Computed values

At the PBEsol level, a Br substitutional on C (BrC) in rock-salt hafnium(IV) carbide (Fm-3m) (substituted fraction x = 1/16) shows a near-Fermi-level density of states (DOS, window half-width ≈ 0.4 eV) of 0.213 states/eV per atom.
According to r2SCAN, RuZr4 (P-1) has a near-Fermi-level density of states (DOS, window half-width ≈ 0.4 eV) of 1.012 states/eV per atom, an arithmetic mean of the Voigt and Reuss shear moduli of 48.70 GPa, a VRH-averaged elastic modulus E of 127.8 GPa, a νH of 0.312, a vL (polycrystal) of 4.883 km s⁻¹ and a vt (polycrystal) of 2.553 km s⁻¹.
According to HSE06, a Pb substitutional on Al (PbAl) (8-fold site) in Al3Rh2Ru (P4/mmm) (substituted fraction x = 1/12) has a near-Fermi-level density of states (DOS, window half-width ≈ 0.4 eV) of 0.155 states/eV per atom.
At the vdW-DF3-opt1 level, a Pt substitutional on Au (PtAu) (next to 8 Au and 4 Cu) in Au4Cu (I4/mmm) (substituted fraction x = 1/20) (remark: doubtful: the k-mesh, or the interpolation on it, may be too coarse) shows a near-Fermi-level density of states (DOS, window half-width ≈ 0.4 eV) of 0.270 states/eV per atom.
According to r2SCAN+SOC, a neutral Mo-site vacancy (VMo) (next to 4 Al, 2 Cu and 8 Mo) in Al2CuMo5 (P-4m2) (32-atom supercell) has a near-Fermi-level density of states (DOS, window half-width ≈ 0.4 eV) of 0.593 states/eV per atom.
At the HSE06 level, a neutral O-site vacancy (VO) (site 4 of 6) in O8Ti3W (Pmm2) (24-atom supercell) (remark: doubtful: the average over energy may be far from the value at the Fermi level itself, and can even change the other way) shows a near-Fermi-level density of states (DOS, window half-width ≈ 0.4 eV) of 0.161 states/eV per atom.
According to PBEsol, neutral antisite Ag on the Cr sublattice (AgCr) in Ag2Cr2NiSe6 (C2/m) (33-atom supercell) has a near-Fermi-level density of states (DOS, window half-width ≈ 0.4 eV) of 0.456 states/eV per atom, a spin polarisation near the Fermi level of 8.65 %, a total spin moment per cell of 2.411 Bohr magnetons and a highest spin magnetic moment among all atomic sites of 2.706 Bohr magnetons.
According to r2SCAN, a neutral Ca-on-Pt antisite (5-fold site) in Ca2Pt3CuAl4 (P-4m2) (30-atom cell) has a near-Fermi-level density of states (DOS, window half-width ≈ 0.4 eV) of 0.441 states/eV per atom.
According to optB88-vdW, a Pd substitutional on Pt (PdPt) (site 2 of 3) in Pt5Zn (P4/mmm) (substituted fraction x = 1/20) has a near-Fermi-level density of states (DOS, window half-width ≈ 0.4 eV) of 1.066 states/eV per atom.
At the BLYP level, Bi substituting for V in Sr3HfV2O9 (P-3m1) (1 in 4) shows a near-Fermi-level density of states (DOS, window half-width ≈ 0.4 eV) of 0.150 states/eV per atom, a spin polarisation near the Fermi level of 59.86 %, a total spin moment per cell of 2 Bohr magnetons and a highest spin magnetic moment among all atomic sites of 0.955 Bohr magnetons.
According to r2SCAN+rVV10, a Ru substitutional on Co (RuCo) in Al5CoTa (P4/mmm) (substituted fraction x = 1/4) has a near-Fermi-level density of states (DOS, window half-width ≈ 0.4 eV) of 0.423 states/eV per atom.
According to r2SCAN, Mo substituting for Sc in AlB2-type ScB2 (P6/mmm) (1 in 18) has a near-Fermi-level density of states (DOS, window half-width ≈ 0.4 eV) of 0.250 states/eV per atom.